First-principles data

## Pca2₁ ZrO2 with 6.25% In on cation sites, compensated by vacancies on 1.56% of O sites, (001) film at 0% biaxial strain, one quasi-random Zr30In2O63 cell, single domain, axis 1 the long one and 3 along the polarization as counted from fluorite
r2SCAN results
remark: not checked against measurements
stiffness tensor element c44: 80 GPa
stiffness tensor element c55: 74 GPa
stiffness tensor element c66: 107 GPa

## gaseous TiCl2(OMe)2, name: dichlorodimethoxotitanium
binary-encounter-Bethe (BEB) theory on Hartree-Fock orbitals with an ωB97M-V threshold results
remark: not checked against measurements; Hartree-Fock's electronic state may differ from DFT's
Maxwellian EII rate coefficient at kT_e = 2 eV: 2.1e-16 m³/s
Maxwellian EII rate coefficient at kT_e = 3 eV: 2.2e-15 m³/s
Maxwellian EII rate coefficient at kT_e = 5 eV: 1.8e-14 m³/s
Maxwellian EII rate coefficient at kT_e = 10 eV: 1e-13 m³/s

## gas-phase reaction HCHO → CO + H2
ωB97M(2)//PBE0-D3(BJ) results
remark: the same calculation in ωB97M-V missed its lab check on main-group barriers
ΔH‡_298 (single step): 351.2 kJ mol⁻¹

## gaseous RhOI2⁻, triplet, anion of: diiodooxorhodium
ωB97X-D3(BJ) results
vibrational zero-point energy: 0.099 eV

## bare cubic TaN(100), distorted, MoO2Cl2 adsorbed, 1.54 nm² cell
optB88-vdW//r²SCAN+rVV10 results
remark: not checked against measurements; its electronic state is in doubt; the ideal slab's distortion is peculiar to this cell
energy of molecular adsorption, with negative values meaning bound: -5.98 eV

## CSi (space group P6_3mc, hexagonal), substitutional N on the C site at the Si core of the basal 90° Shockley partial dislocation, 4H polytype, Burgers vector 1/3⟨1-100⟩, line along ⟨11-20⟩, glide plane (0001), core structure: glide set, with the double-period reconstruction, one defect per 12.3 Å of line
r2SCAN results
dNN(N) at the dislocation core, q = +1: 1.86 Å
Löwdin atomic charge of N at the dislocation core (defect charge state +1): -0.87 e
lowest-energy site to core center distance (q = +1): 3.3 Å
percentage excess in Voronoi volume, in the pristine core, at its preferred site in charge state +1: -2.8 %

## lone ruthenium atom on a free-standing one-layer 1T-SnS2 membrane with two S vacancies, one in each face and as near each other as possible, where it lands, in a periodic sheet of 46 atoms
r²SCAN+rVV10 results
highest occupied level relative to vacuum on the atom side: -6.12 eV
LUMO energy relative to the vacuum level on the atom's side: -5.40 eV

## silyl-transfer reaction WO2Cl2 + SiH4 → WO2(SiH3)Cl + HCl in the gas phase
r²SCAN-D4//ωB97X-D3(BJ) results
remark: not checked against measurements
ΔrH(298 K): 124.4 kJ mol⁻¹